Simulation summary

Task: estimate the GGA-PBEsol result for an In substitutional on Pd (site 2 of 3) in tetragonal palladium sulfide (on 1 of 16 sublattice sites).
Answer: calculated highest occupied to lowest unoccupied eigenvalue gap 0.000 eV

Task: estimate the GGA-PBEsol result for a Mo substitutional on Nb in NbVO$_{5}$ (No. 31) (doped with 25% molybdenum).
Answer: calculated highest occupied to lowest unoccupied eigenvalue gap 0.000 eV

Q: What does r2SCAN meta-GGA give for Bi substituting for P in black P (Cmce) (1 in 24)?
A: The calculated highest occupied to lowest unoccupied eigenvalue gap is 0.120 eV.

Task: estimate the HSE06 hybrid DFT result for a neutral Hg self-interstitial in MgCdHgTe$_{3}$ (No. 115) (24-atom host supercell).
Answer: calculated highest occupied to lowest unoccupied eigenvalue gap 0.000 eV

Task: estimate the HSE06 hybrid DFT result for a S substitutional on As (site 1 of 2) in Ga$_{4}$As$_{3}$Bi (No. 5) (on 1 of 18 sublattice sites).
Answer: calculated highest occupied to lowest unoccupied eigenvalue gap 0.000 eV

Task: estimate the GGA-PBEsol result for a Ga substitutional on Hg (site 2 of 2) in ordered Hg$_{0.6}$Zn$_{0.4}$Te (No. 5) (on 1 of 9 sublattice sites).
Answer: calculated highest occupied to lowest unoccupied eigenvalue gap 0.000 eV

Q: What does GGA-PBEsol give for a vanadium substitutional on Cd in rock-salt cadmium sulfide (No. 225) (doped with 6.25% vanadium) (remark: doubtful: the moment doesn't fit the electron count, so bands are partly filled on this k-mesh)?
A: The calculated highest occupied to lowest unoccupied eigenvalue gap is 0.000 eV.

Q: What does GGA-PBEsol give for a neutral interstitial O atom in YPd$_{3}$Se$_{4}$ (No. 223) (32-atom host supercell)?
A: The calculated highest occupied to lowest unoccupied eigenvalue gap is 0.000 eV.

Q: What does DFT-LDA give for a neutral Zn vacancy (site 5 of 5) in CdZn5Te6 (P3m1) (36-atom cell)?
A: The calculated highest occupied to lowest unoccupied eigenvalue gap is 0.000 eV.

Q: What does r²SCAN+D3(BJ) give for ordered Hg$_{0.375}$Zn$_{0.625}$S$_{0.625}$Se$_{0.375}$ (No. 156)?
A: The calculated highest occupied to lowest unoccupied eigenvalue gap is 0.194 eV.

Task: estimate the DSH result for Ru substituting for Sr (4-fold site) in SrHfO3 (Cmcm) (1 in 8).
Answer: calculated highest occupied to lowest unoccupied eigenvalue gap 3.663 eV, total magnetic moment per cell 2 μ_B and max. atomic spin moment m$_{s}$ 1.483 μ_B

Q: What does HSE06 hybrid DFT give for a neutral In vacancy (site 1 of 4) in In4Al4PAs7 (R3m) (48-atom cell) (remark: doubtful: a hybrid seldom loses a moment, so this one has probably kept a false state from its start)?
A: The calculated highest occupied to lowest unoccupied eigenvalue gap is 0.000 eV, the total magnetic moment per cell is 0.000 μ_B and the max. atomic spin moment m$_{s}$ is 0.426 μ_B.

Q: What does rVV10 give for neutral antisite Ti on the Sn sublattice (site 2 of 3) in TiSn$_{3}$S$_{2}$Se$_{6}$ (No. 156) (36-atom host supercell)?
A: The calculated highest occupied to lowest unoccupied eigenvalue gap is 0.000 eV.

Q: What does r2SCAN meta-GGA give for a neutral Ga self-interstitial in In$_{5}$GaP$_{3}$As$_{3}$ (No. 25) (24-atom host supercell)?
A: The calculated highest occupied to lowest unoccupied eigenvalue gap is 0.000 eV.

Task: estimate the MS1 result for a Sc substitutional on Mo in hexagonal molybdenum disilicide (on 1 of 9 sublattice sites).
Answer: calculated highest occupied to lowest unoccupied eigenvalue gap 0.000 eV

Task: estimate the HSE06 hybrid DFT result for a neutral S vacancy (6-fold site) in Ba$_{6}$ZrS$_{8}$ (No. 225) (30-atom host supercell).
Answer: calculated highest occupied to lowest unoccupied eigenvalue gap 0.244 eV, total magnetic moment per cell 0.000 μ_B and max. atomic spin moment m$_{s}$ 0.001 μ_B

Q: What does HSE06+D3(BJ) give for an O substitutional on F (site 3 of 3) in VB$_{2}$F$_{8}$ (No. 12) (doped with 3.12% oxygen)?
A: The calculated highest occupied to lowest unoccupied eigenvalue gap is 2.542 eV, the total magnetic moment per cell is 11 μ_B and the max. atomic spin moment m$_{s}$ is 2.736 μ_B.

Q: What does HSE06 hybrid DFT give for Mo substituting for Si in Mg2SiO4 (Fd-3m) (1 in 8)?
A: The calculated highest occupied to lowest unoccupied eigenvalue gap is 3.622 eV, the total magnetic moment per cell is 2 μ_B and the max. atomic spin moment m$_{s}$ is 1.169 μ_B.

Task: estimate the HSE06 hybrid DFT result for a Sb substitutional on Se (next to 4 Ca and 1 Sn) in Ca$_{2}$SnSe$_{4}$ (No. 55) (on 1 of 16 sublattice sites).
Answer: calculated highest occupied to lowest unoccupied eigenvalue gap 0.000 eV

Q: What does r2SCAN meta-GGA give for a neutral N vacancy (site 5 of 5) in Ga$_{3}$Al$_{3}$N$_{5}$P (No. 6) (24-atom host supercell)?
A: The calculated highest occupied to lowest unoccupied eigenvalue gap is 0.000 eV.

Q: What does vdW-DF-C09 give for a neutral Te-on-Ge antisite (site 1 of 3) in SnGeTe2 (C2) (36-atom cell)?
A: The calculated highest occupied to lowest unoccupied eigenvalue gap is 0.000 eV.

Q: What does HSE06 hybrid DFT give for a Fe substitutional on Nb in niobium tetratelluride (NbTe$_{4}$) (No. 15) (on 1 of 6 sublattice sites) (remark: doubtful: the moment doesn't fit the electron count, so bands are partly filled on this k-mesh)?
A: The calculated highest occupied to lowest unoccupied eigenvalue gap is 0.000 eV, the total magnetic moment per cell is 4.5 μ_B and the max. atomic spin moment m$_{s}$ is 3.428 μ_B.

Task: estimate the N12 result for neutral antisite Mn on the Cu sublattice (6-fold site) in MnCu$_{2}$TeO$_{6}$ (No. 146) (40-atom host supercell).
Answer: calculated highest occupied to lowest unoccupied eigenvalue gap 0.000 eV

Task: estimate the r²SCANh result for an Al substitutional on B (site 2 of 2) in FeB$_{4}$O$_{7}$ (No. 63) (on 1 of 16 sublattice sites).
Answer: calculated highest occupied to lowest unoccupied eigenvalue gap 2.600 eV, total magnetic moment per cell 16 μ_B and max. atomic spin moment m$_{s}$ 3.572 μ_B